the FeB-type lanthanum monosilicide (010) surface (thickness t = 5.9 Å) was studied in r2SCAN, where its workfunction equals 3.00 eV.
IrTiBr<sub>6</sub> in C2/c was studied in rev-vdW-DF2, where its cell length a equals 12.50 Å, its lattice parameter b equals 10.93 Å, its c lattice constant equals 6.349 Å, its volumetric mass density equals 5.590 g/cc, its mean nearest-neighbor separation equals 2.508 Å and its cell angle beta (conventional cell) equals 99.72 degrees.
A nanosheet of CrAgP<sub>2</sub>Se<sub>6</sub> in C2 (1-layer) was studied in rev-vdW-DF2, where its highest spin moment of any atom equals 2.859 Bohr magnetons.
Co<sub>3</sub>FeMn<sub>2</sub>P<sub>3</sub> in Amm2 was studied in PBEsol, where its ΔE<sub>f</sub> equals -0.68 eV/atom.
CoFe<sub>3</sub> in R-3m was studied in LDA (VWN), where its density of states within about 0.4 eV of the Fermi energy equals 0.957 states/eV per atom, its near-E<sub>F</sub> spin polarization equals -6.83 % and its highest spin moment of any atom equals 2.358 Bohr magnetons.
the AlYScN<sub>3</sub> (11-20) surface in P3m1 (thickness t = 6.3 Å) was studied in LDA, where its mean nearest-neighbor separation equals 1.992 Å, its distance between the top and bottom atomic planes of the slab equals 5.197 Å and its shortest nearest-neighbor distance equals 1.847 Å.
Within PBEsol, a (10-10) film of NiZnSn2 (about 7 Å thick) is found to have a cell length a of 4.165 Å, a lattice parameter b of 4.973 Å, a mean nearest-neighbor separation of 2.518 Å and a thickness between the outermost atoms of 5.583 Å.
PtSnS<sub>4</sub> in P2/m was studied in PET-OMat-S+D3(BJ) (machine-learned potential), where its volume per atom equals 19.8 Å^3/atom.
Within LDA, lithium fluoride in I4/mmm (ε<sub>biaxial</sub> = +0.5%, strain plane (001)) is found to have a calculated largest energy gap near the Fermi level of 8.513 eV and a calculated gap between the highest occupied and lowest unoccupied levels of 8.513 eV. In experiments on unstrained LiF (Fm-3m), the band gap is 13.7 eV (single crystal, direct).
Ga2SeS in P3m1 was studied in MACE-MPA-0+D3(BJ) (machine-learned potential), where its volume per atom equals 23.4 Å^3/atom.
A nanosheet of ordered GaTe<sub>0.5</sub>Se<sub>0.5</sub> in Cm (number of layers: 2) was studied in HSE06@PBE (remark: doubtful), where its valence band maximum below the vacuum level equals 5.62 eV.
Within r2SCAN, the bronze-phase titanium dioxide (100) surface (thickness t = 11.5 Å) is found to have a conduction band minimum below the vacuum level of 4.61 eV. Experimentally, TiO2 (phase not stated) has an electron affinity of 4 eV.